Simulation summary

## ordered InP0.5As0.5 in P-4m2, Pb-on-In substitution (Pb_In), 6.25% Pb doping
PBEsol results
length of lattice vector a: 4.249 Å
unit-cell edge length c: 6.012 Å
average of the 4 shortest interatomic distances from the doping site: 2.729 Å
ΔV_atom/V_atom: 1.556 %

## LiO (lithium peroxide) in P-62m, neutral Li monovacancy (V_Li) (site 1 of 2), calculated in a cell of 36 atoms
PBEsol results
average outward movement of the atoms coordinating the defect site: 0.063 Å
maximum host-atom displacement: 0.162 Å

## PbAl2HfO6(11-20) in P-3m1, 3.5 Å thick film
LDA results
remark: doubtful: it includes the strain energy of another functional's geometry
surface energy σ: 0.68 J/m²

## IrGe in Pnma, (001) surface, 9.4 Å film
r2SCAN results
remark: doubtful: the average over energy may be far from the value at the Fermi level itself, and can even change the other way
density of electronic states g(E) within roughly 0.2 eV on either side of the Fermi level: 0.398 states/eV per atom